Sr2MgH6 (P-3m1) (-1% uniaxial strain along [11-20]) was studied in mBEEF (remark: doubtful), where its me* equals 0.45 m_0.

Within HSE06+D3(BJ), C11H12FIN4O3 (P1) (at 2 GPa) (remark: doubtful) is found to have a me* of 1.52 m_0.

CuMoF6 (P63/mmc) was studied in DFT-PBEsol, where its volume equals 14.5 Å^3/atom.

ordered PdS₀.₅Se₀.₅ (#115) was studied in DFT-PBEsol (remark: without LO-TO splitting), where its highest phonon wavenumber at q = 0 (without LO–TO splitting) equals 386 cm-1.

Within DFT-HSE06, LiNaO₄S (#82) is found to have a calculated VBM–CBM gap of 7.35 eV.

Ni₂W (#12) was studied in DFT-PBEsol, where its formation enthalpy equals -0.01 eV atom⁻¹.

Co₃Si (#225) (on the lattice of Ru3Si) was studied in DFT-r2SCAN, where its near-Fermi-level density of states (DOS, window half-width ≈ 0.2 eV) equals 0.840 states/eV per atom, its average electron speed at the Fermi level equals 3.188 10⁵ m/s, its degree of spin polarisation around EF equals -62.79 % and its largest atomic spin magnetic moment equals 2.104 μB.

Within DFT-PBEsol, As₂In₇PSb₄ (#160) is found to have a volume of 31.4 Å^3/atom.